Simulation summary

| Crystal | System | Functional | Remark | Result |
|---|---|---|---|---|
| amorphous Ga2O3 | Ga atom (neighbours O at 1.85, 1.95, 1.97 and 2.01 Å; nearest metal Ga at 2.88 Å; 1.67 Å from the defect) with the most spin in its sphere at an O vacancy (charge +1; the missing O was bonded to 3 Ga; nearest metals Ga at 1.7 Å, Ga at 1.9 Å, Ga at 2.5 Å, Ga at 3.0 Å and Ga at 3.5 Å) | HSE06 on r2SCAN geometries | a learned potential made the glass; this form is never the stable one in HSE06 | integrated s spin density within the atom's PAW sphere 0.073 electrons; atomic p spin population (PAW sphere) 0.083 electrons; d component of the site-projected spin magnetisation (PAW sphere) 0.013 electrons |
| amorphous-phase InGaZnO4 | O atom (neighbours Ga at 1.90 Å (which has 3 O), Ga at 1.94 Å (5 O), Ga at 1.97 Å (4 O); 1.97 Å from the defect) at an O vacancy (charge +1; the missing O was bonded to 2 Ga and 1 Zn; nearest metals Ga at 1.1 Å, Zn at 2.1 Å, Ga at 2.8 Å, Ga at 3.0 Å and Ga at 3.2 Å) | HSE06 on r2SCAN geometries | a learned potential made the glass; this form is never the stable one in HSE06 | integrated s spin density within the atom's PAW sphere 0.007 electrons; atomic p spin population (PAW sphere) 0.066 electrons |
| amorphous Ga-Zn oxide (Ga:Zn = 1:5) | Zn atom (neighbours O at 1.93, 1.93 and 1.94 Å; nearest metal Zn at 2.88 Å; 1.83 Å from the defect) at an O vacancy (charge +1; the missing O was bonded to 4 Zn; nearest metals Zn at 1.8 Å, Zn at 2.1 Å, Zn at 2.3 Å, Zn at 2.5 Å and Zn at 3.4 Å) | HSE06 on r2SCAN geometries | a learned potential made the glass; this form is never the stable one in HSE06 | integrated s spin density within the atom's PAW sphere 0.022 electrons; atomic p spin population (PAW sphere) 0.028 electrons; d component of the site-projected spin magnetisation (PAW sphere) 0.013 electrons |
| amorphous indium zinc oxide with an atomic In:Zn ratio of 1:5 | Zn atom (neighbours O at 1.90, 2.04 and 2.20 Å; nearest metal Zn at 2.71 Å; 1.8 Å from the defect) with the most spin in its sphere at an O vacancy (charge +1; the missing O was bonded to 4 Zn; nearest metals Zn at 1.8 Å, Zn at 2.1 Å, Zn at 2.3 Å, Zn at 2.6 Å and Zn at 3.6 Å) | DFT-r2SCAN | a learned potential made the glass; it may ionize in a larger cell; this form is never the stable one in HSE06 | integrated s spin density within the atom's PAW sphere 0.058 electrons; atomic p spin population (PAW sphere) 0.044 electrons; d component of the site-projected spin magnetisation (PAW sphere) 0.000 electrons |
| amorphous In-Ga oxide (In:Ga = 1:1) | In atom (neighbours O at 2.07, 2.10, 2.15, 2.21 and 2.21 Å; nearest metal Ga at 3.15 Å; 2.45 Å from the defect) at an O vacancy (charge +1; the missing O was bonded to 3 In and 1 Ga; nearest metals Ga at 2.1 Å, In at 2.1 Å, In at 2.3 Å, In at 2.5 Å and Ga at 3.3 Å) | HSE06 on r2SCAN geometries | a learned potential made the glass; this form is never the stable one in HSE06 | integrated s spin density within the atom's PAW sphere 0.008 electrons; atomic p spin population (PAW sphere) 0.001 electrons; d component of the site-projected spin magnetisation (PAW sphere) 0.001 electrons |
| a-In–Ga–Zn–O with cation ratio In:Ga:Zn = 1:3:2 | O atom (neighbours Zn at 1.83 Å (which has 3 O), Ga at 1.85 Å (4 O), In at 2.30 Å (5 O); 2.68 Å from the defect) at an O vacancy (charge +1; the missing O was bonded to 2 In and 2 Zn; nearest metals In at 1.9 Å, In at 2.3 Å, Zn at 2.3 Å, Zn at 2.4 Å and Zn at 3.4 Å) | HSE06 on r2SCAN geometries | a learned potential made the glass; this form is never the stable one in HSE06 | integrated s spin density within the atom's PAW sphere 0.014 electrons; atomic p spin population (PAW sphere) 0.033 electrons |
| amorphous In-Ga-Zn oxide (In:Ga:Zn = 2:1:2) | In atom (neighbours O at 2.04, 2.14, 2.14, 2.27 and 2.29 Å; nearest metal In at 3.28 Å; 2.6 Å from the defect) at an O vacancy (charge +1; the missing O was bonded to 2 In, 1 Ga and 1 Zn; nearest metals Zn at 1.9 Å, In at 2.2 Å, Ga at 2.4 Å, In at 2.6 Å and Zn at 3.1 Å) | LAK on r2SCAN geometries | a learned potential made the glass; it may ionize in a larger cell; this form is never the stable one in HSE06 | integrated s spin density within the atom's PAW sphere 0.007 electrons; atomic p spin population (PAW sphere) 0.002 electrons; d component of the site-projected spin magnetisation (PAW sphere) 0.002 electrons |
| a-In–Ga–Zn–O with cation ratio In:Ga:Zn = 2:1:3 | H atom (neighbours In at 1.93 Å (which has 5 O), In at 2.00 Å (5 O); nearest O at 2.54 and 2.59 Å) at an O vacancy holding one H (charge 0; as H on metal; the missing O was bonded to 3 In and 1 Zn; nearest metals In at 2.0 Å, In at 2.1 Å, Zn at 2.4 Å, Zn at 3.2 Å and Zn at 3.2 Å) | HSE06 on r2SCAN geometries | a learned potential made the glass; it may ionize in a larger cell; this form is never the stable one in HSE06 | integrated s spin density within the atom's PAW sphere 0.003 electrons |
| a-In–Ga–Zn–O with cation ratio In:Ga:Zn = 1:3:6 | O atom (neighbours Ga at 1.88 Å (which has 3 O), Zn at 2.07 Å (4 O), Zn at 2.08 Å (4 O), In at 2.20 Å (5 O); 2.66 Å from the defect) at an O vacancy (charge +1; the missing O was bonded to 1 In, 1 Ga and 2 Zn; nearest metals Ga at 1.8 Å, In at 2.0 Å, Zn at 2.1 Å, Zn at 2.1 Å and Zn at 3.5 Å) | LAK on r2SCAN geometries | a learned potential made the glass; this form is never the stable one in HSE06 | integrated s spin density within the atom's PAW sphere 0.008 electrons; atomic p spin population (PAW sphere) 0.059 electrons |
| amorphous In-Ga-Zn oxide (In:Ga:Zn = 1:1:2) | In atom (neighbours O at 2.13, 2.17, 2.20, 2.33, 2.39, 2.46 and 2.57 Å; nearest metal Ga at 3.19 Å; 4.17 Å from the defect) at an O vacancy (charge +1; the missing O was bonded to 1 In, 1 Ga and 1 Zn; nearest metals Ga at 1.6 Å, In at 2.0 Å, Zn at 2.4 Å, Zn at 3.2 Å and Zn at 3.3 Å) | HSE06 on r2SCAN geometries | a learned potential made the glass; this form is never the stable one in HSE06 | integrated s spin density within the atom's PAW sphere 0.003 electrons; atomic p spin population (PAW sphere) 0.000 electrons; d component of the site-projected spin magnetisation (PAW sphere) 0.000 electrons |
| a-In–Ga–Zn–O with cation ratio In:Ga:Zn = 3:2:1 | In atom (neighbours O at 2.08, 2.10, 2.17, 2.18 and 2.29 Å; nearest metal In at 3.20 Å; 2.25 Å from the defect) at an O vacancy (charge +1; the missing O was bonded to 3 In and 1 Ga; nearest metals Ga at 1.8 Å, In at 2.3 Å, In at 2.6 Å, In at 2.7 Å and In at 3.7 Å) | LAK on r2SCAN geometries | a learned potential made the glass; this form is never the stable one in HSE06 | integrated s spin density within the atom's PAW sphere 0.018 electrons; atomic p spin population (PAW sphere) 0.013 electrons; d component of the site-projected spin magnetisation (PAW sphere) 0.006 electrons |
| amorphous gallium zinc oxide with an atomic Ga:Zn ratio of 1:1 | Ga atom (neighbours O at 1.86, 1.86 and 1.94 Å; nearest metal Ga at 3.07 Å; 1.73 Å from the defect) with the most spin in its sphere at an O vacancy (charge +1; the missing O was bonded to 2 Ga and 1 Zn; nearest metals Ga at 1.7 Å, Ga at 2.9 Å, Zn at 3.0 Å, Ga at 3.0 Å and Ga at 3.7 Å) | LAK on r2SCAN geometries | a learned potential made the glass; this form is never the stable one in HSE06 | integrated s spin density within the atom's PAW sphere 0.179 electrons; atomic p spin population (PAW sphere) 0.129 electrons; d component of the site-projected spin magnetisation (PAW sphere) -0.003 electrons |
| amorphous indium gallium oxide with an atomic In:Ga ratio of 2:1 | In atom (neighbours O at 2.07, 2.14, 2.15 and 2.22 Å; nearest metal Ga at 3.05 Å; 2.13 Å from the defect) with the most spin in its sphere at an O vacancy (charge +1; the missing O was bonded to 4 In; nearest metals In at 2.1 Å, In at 2.2 Å, In at 2.4 Å, In at 2.5 Å and Ga at 3.4 Å) | HSE06 on r2SCAN geometries | a learned potential made the glass; it may ionize in a larger cell; this form is never the stable one in HSE06 | integrated s spin density within the atom's PAW sphere 0.056 electrons; atomic p spin population (PAW sphere) 0.031 electrons; d component of the site-projected spin magnetisation (PAW sphere) 0.007 electrons |
| amorphous gallium zinc oxide with an atomic Ga:Zn ratio of 1:2 | Ga atom (neighbours O at 1.81, 1.84, 1.89 and 1.95 Å; nearest metal Zn at 2.79 Å; 4.02 Å from the defect) at an O vacancy holding one H (charge 0; as H on metal; the missing O was bonded to 1 Ga and 2 Zn; nearest metals Ga at 1.8 Å, Zn at 1.9 Å, Zn at 2.1 Å, Zn at 3.0 Å and Ga at 3.4 Å) | DFT-r2SCAN | a learned potential made the glass; this form is never the stable one in HSE06 | integrated s spin density within the atom's PAW sphere -0.001 electrons; atomic p spin population (PAW sphere) -0.002 electrons; d component of the site-projected spin magnetisation (PAW sphere) 0.001 electrons |
| a-In–Ga–Zn–O with cation ratio In:Ga:Zn = 1:4:1 | H atom (neighbours Zn at 1.70 Å (which has 3 O), In at 2.04 Å (4 O); nearest O at 2.66 and 2.71 Å) at an O vacancy holding one H (charge 0; as H on metal; the missing O was bonded to 1 In, 1 Ga and 1 Zn; nearest metals Ga at 1.7 Å, In at 1.8 Å, Zn at 2.1 Å, Ga at 3.5 Å and Zn at 3.6 Å) | DFT-r2SCAN | a learned potential made the glass; it may ionize in a larger cell; this form is never the stable one in HSE06 | integrated s spin density within the atom's PAW sphere 0.076 electrons |
| a-In–Ga–Zn–O with cation ratio In:Ga:Zn = 3:1:1 | In atom (neighbours O at 2.08, 2.13, 2.14 and 2.15 Å; nearest metal Ga at 3.08 Å; 1.92 Å from the defect) at an O vacancy (charge +1; the missing O was bonded to 4 In; nearest metals In at 1.9 Å, In at 2.1 Å, In at 2.3 Å, In at 2.8 Å and Zn at 3.8 Å) | DFT-r2SCAN | a learned potential made the glass; the structure isn't a minimum in HSE06; this form is never the stable one in HSE06 | integrated s spin density within the atom's PAW sphere 0.029 electrons; atomic p spin population (PAW sphere) 0.029 electrons; d component of the site-projected spin magnetisation (PAW sphere) 0.012 electrons |
| a-In–Ga–Zn–O with cation ratio In:Ga:Zn = 1:2:1 | H atom (neighbours Zn at 1.72 Å (which has 4 O); nearest O at 2.29 and 2.31 Å) with the most spin in its sphere at interstitial H (charge 0; as H on metal; nearest metals Zn at 1.7 Å, Ga at 2.3 Å, Ga at 2.6 Å, Ga at 2.9 Å and Ga at 3.0 Å) | DFT-r2SCAN | a learned potential made the glass; this form is never the stable one in HSE06 | integrated s spin density within the atom's PAW sphere 0.264 electrons |
| amorphous Ga-Zn oxide (Ga:Zn = 2:1) | O atom (neighbours Ga at 1.88 Å (which has 3 O), Ga at 1.89 Å (4 O), Zn at 2.09 Å (4 O); 3.22 Å from the defect) at an O vacancy (charge +1; the missing O was bonded to 2 Ga and 1 Zn; nearest metals Ga at 1.9 Å, Zn at 2.3 Å, Ga at 2.4 Å, Ga at 2.9 Å and Ga at 3.3 Å) | LAK on r2SCAN geometries | a learned potential made the glass; this form is never the stable one in HSE06 | integrated s spin density within the atom's PAW sphere 0.003 electrons; atomic p spin population (PAW sphere) 0.052 electrons |
| amorphous In-Ga oxide (In:Ga = 1:5) | In atom (neighbours O at 2.06, 2.15, 2.18 and 2.24 Å; nearest metal Ga at 3.04 Å; 3.74 Å from the defect) with the most spin in its sphere at an O vacancy holding one H (charge 0; as H on metal; the missing O was bonded to 3 Ga; nearest metals Ga at 1.8 Å, Ga at 2.1 Å, Ga at 2.3 Å, Ga at 3.2 Å and Ga at 3.3 Å) | DFT-r2SCAN | a learned potential made the glass; it may ionize in a larger cell; this form is never the stable one in HSE06 | integrated s spin density within the atom's PAW sphere 0.091 electrons; atomic p spin population (PAW sphere) 0.052 electrons; d component of the site-projected spin magnetisation (PAW sphere) 0.012 electrons |
| a-In–Ga–Zn–O with cation ratio In:Ga:Zn = 2:2:1 | H atom (neighbours Zn at 2.03 Å (which has 4 O), Zn at 2.06 Å (4 O); nearest O at 2.22 and 2.51 Å) with the most spin in its sphere at interstitial H (charge 0; as H on metal; nearest metals Zn at 2.0 Å, Zn at 2.1 Å, Ga at 2.8 Å, Zn at 2.9 Å and Ga at 3.0 Å) | HSE06 on r2SCAN geometries | a learned potential made the glass; this form is never the stable one in HSE06 | integrated s spin density within the atom's PAW sphere 0.316 electrons |
| amorphous Ga-Zn oxide (Ga:Zn = 5:1) | Ga atom (neighbours O at 1.86, 1.86, 1.88 and 1.89 Å; nearest metal Ga at 2.94 Å; 4.07 Å from the defect) at an O vacancy holding two H (charge +1; as one H on metal and a hydroxyl; the missing O was bonded to 3 Ga; nearest metals Ga at 1.8 Å, Ga at 1.9 Å, Ga at 2.3 Å, Zn at 2.8 Å and Ga at 3.0 Å) | HSE06 on r2SCAN geometries | a learned potential made the glass; this form is never the stable one in HSE06 | integrated s spin density within the atom's PAW sphere 0.002 electrons; atomic p spin population (PAW sphere) 0.000 electrons; d component of the site-projected spin magnetisation (PAW sphere) 0.000 electrons |
| a-In–Ga–Zn–O with cation ratio In:Ga:Zn = 5:1:6 | O atom (neighbours Zn at 1.88 Å (which has 4 O), Zn at 1.94 Å (4 O), Zn at 2.00 Å (4 O), In at 2.20 Å (6 O); 2.39 Å from the defect) at interstitial H (charge 0; as H on metal; nearest metals Zn at 1.7 Å, In at 2.3 Å, In at 2.5 Å, In at 3.1 Å and Zn at 3.2 Å) | DFT-r2SCAN | a learned potential made the glass; the structure isn't a minimum in HSE06; this form is never the stable one in HSE06 | integrated s spin density within the atom's PAW sphere 0.004 electrons; atomic p spin population (PAW sphere) 0.092 electrons |
| amorphous indium gallium oxide with an atomic In:Ga ratio of 1:2 | O atom (neighbours Ga at 1.86 Å (which has 5 O), Ga at 1.89 Å (3 O), Ga at 1.99 Å (5 O); 3.02 Å from the defect) at an O vacancy (charge +1; the missing O was bonded to 3 Ga; nearest metals Ga at 1.9 Å, Ga at 2.0 Å, Ga at 2.5 Å, In at 3.2 Å and Ga at 3.3 Å) | LAK on r2SCAN geometries | a learned potential made the glass; it may ionize in a larger cell; this form is never the stable one in HSE06 | integrated s spin density within the atom's PAW sphere 0.007 electrons; atomic p spin population (PAW sphere) 0.056 electrons |
| amorphous In-Zn oxide (In:Zn = 1:3) | O atom (neighbours Zn at 1.90 Å (which has 3 O), Zn at 1.95 Å (4 O), In at 2.08 Å (5 O); 2.34 Å from the defect) at interstitial H (charge 0; as H on metal; nearest metals Zn at 1.7 Å, Zn at 1.9 Å, In at 2.1 Å, In at 2.7 Å and Zn at 3.1 Å) | LAK on r2SCAN geometries | a learned potential made the glass; the structure isn't a minimum in HSE06; this form is never the stable one in HSE06 | integrated s spin density within the atom's PAW sphere 0.004 electrons; atomic p spin population (PAW sphere) 0.096 electrons |